DFT results

An O atom (bonded to 1 In, 1 Ga and 1 Zn at 1.83 to 2.09 Å) in low-density amorphous InGaZnO4 (5.53 g/cm³) (quenched sample no. 1, free of defects) was studied in r²SCAN (remark: such values missed their lab check; a learned potential made the glass), where its ¹⁷O QCC (C_Q) equals 4.20 MHz and its electric field gradient asymmetry parameter equals 0.43.